First-principles data

| Formula | Symmetry | Theory | Modulus of elasticity in shear [GPa] | Elastic modulus [GPa] | Poisson's ratio | Crystallographic density Dx [g cm⁻³] | Hydrostatic bulk modulus [GPa] | Universal anisotropy index A^U | experimental value |
|---|---|---|---|---|---|---|---|---|---|
| hexagonal Sr2CuAgAs2 | P-6m2 | r²SCAN | 38.9 | 95.6 | 0.23 | 5.79 | 56.4 | 0.29 | - |
| ErPdPb | P-62m | r²SCAN | 41.6 | 109 | 0.31 | 12.1 | 95.0 | 0.51 | - |
| orthorhombic CaTa2O6 | - | r²SCAN | 85.1 | 213 | 0.25 | 7.41 | 140 | 0.54 | - |
| CaY4Bi5 | Immm | r2SCAN+rVV10 | 28.0 | 71.8 | 0.28 | 7.57 | 54.5 | 2.0 | - |
| Pd5Ga3 | Pbam | r²SCAN | 40.7 | 113 | 0.38 | 10.6 | 161 | 0.51 | - |
| monoclinic TiNb | P2_1/m | r²SCAN | 28.2 | 78.8 | 0.40 | 6.65 | 125 | 0.26 | Ti0.5Nb0.5 (alloy, β, Im-3m): Young's modulus = 85 GPa (polycrystal, annealed 800 °C, water quenched) |
| tetragonal CoNi2AuN | P4/mmm | r²SCAN | 76.5 | 205 | 0.34 | 11.5 | 215 | 0.41 | - |
| trigonal Hf3NbC2As2 | P3m1 | r²SCAN | 119 | 296 | 0.24 | 10.8 | 188 | 0.38 | - |